DFT results

| crystal | space group | case | functional | workfunction [eV] |
|---|---|---|---|---|
| Hf2RuPb2(001) slab | I4/mmm | - | r2SCAN meta-GGA | 4.59 |
| ZrTaN2(10-13) slab | P6_3/mmc | - | r2SCAN meta-GGA | 2.95 |
| full-Heusler Fe2TaGa(110) slab | - | spin-unpolarized | r2SCAN+rVV10 | 4.70 |
| Mg2Cu | Fddd | (133) surface | r2SCAN meta-GGA | 3.82 |
| CoCu2In3(010) slab | Cmmm | - | r2SCAN meta-GGA | 4.33 |
| Ni2Sn(11-20) slab | P6_3/mmc | spin-unpolarized | r2SCAN meta-GGA | 4.65 |
| V3Co2B4(170) slab | Immm | - | r2SCAN meta-GGA | 4.56 |
| Zr5In4C4(0001) slab | P-3m1 | - | r2SCAN meta-GGA | 4.24 |
| Mo4CrGe3 | I4/mcm | (100) surface | r2SCAN meta-GGA | 4.05 |
| Sc2OsGa(111) slab | Fm-3m | - | r2SCAN meta-GGA | 3.66 |
| Ti2TaAu2B4(0001) slab | P-3m1 | - | r2SCAN meta-GGA | 4.13 |
| YHf2Re6 | Cmcm | (130) surface | r2SCAN meta-GGA | 3.70 |
| niobium disulfide (NbS2) | I4/m | (100) facet | DFT (PBEsol) | 5.38 |
| HfNbBC(010) slab | Cmcm | - | r2SCAN meta-GGA | 5.25 |
| TaRe(100) slab | Pm-3m | - | r2SCAN meta-GGA | 3.17 |
| B20 rhodium silicide(210) slab | - | - | r2SCAN meta-GGA | 4.91 |
| Hf9Mo4P | P63/mmc | (21-30) surface | r2SCAN meta-GGA | 3.40 |
| Cu2IrO5(31-4) slab | C2/c | - | r2SCAN meta-GGA | 6.06 |
| Pt8Al(191) slab | Cmmm | - | r2SCAN meta-GGA | 5.54 |
| Sc5Te6Se2(001) slab | C2/m | - | DFT (PBEsol) | 6.30 |
| Mg2Ni3Cu | R-3m | (11-23) surface, no spin | r2SCAN meta-GGA | 4.15 |
| ScTi2Tc4 | R-3m | (0001) surface | r2SCAN meta-GGA | 3.49 |
| PdSn4(10-11) slab | P3_121 | - | r2SCAN meta-GGA | 4.28 |
| Heusler Co2FeGa(210) slab | - | - | r2SCAN meta-GGA | 4.28 |